{"compound": "LaIr3Zn2", "space_group": "P6/mmm", "method": "r²SCAN", "N(EF) with SOC [per eV per atom]": 0.71, "atomisation energy per atom including spin-orbit effects [eV/atom]": 4.85}
{"compound": "LaMg3In2", "space_group": "Immm", "method": "r²SCAN", "ε″ (interband, 3 eV)": 12, "ε″ (interband, 5 eV)": 4.2}
{"compound": "Ti3VNi2", "space_group": "Pmma", "method": "r²SCAN", "formation enthalpy [eV/atom]": -0.2}
{"compound": "CaFeV(P2O7)2", "space_group": "P1", "method": "r²SCAN+U", "formation enthalpy [eV/atom]": -2.5}
{"compound": "Ba3TiAs4", "space_group": "Pnma", "method": "r²SCAN+rVV10", "mean Ba Bader volume [Å³]": 28.9, "mean Ti Bader volume [Å³]": 12.5, "mean As Bader volume [Å³]": 36.4}
{"compound": "CoFeS2", "space_group": "Aem2", "method": "r²SCAN+rVV10", "magnetic moment per atom [Bohr magnetons per atom]": 0.0}
{"compound": "ordered ZrI2.5Cl0.5", "space_group": "Amm2", "method": "r²SCAN+rVV10", "me*[010] [mₑ]": 0.63, "electron effective mass me* along the c direction [mₑ]": 1.4, "electron effective mass along [100] [mₑ]": 3.2}
{"compound": "Cu8O7", "space_group": "Cm", "method": "r²SCAN", "shear modulus of elasticity [GPa]": 22.5, "E-modulus [GPa]": 63.7, "Poisson's ratio ν": 0.42, "ρ [g/cm3]": 6.16, "bulk modulus B [GPa]": 119, "universal elastic anisotropy (AU)": 10}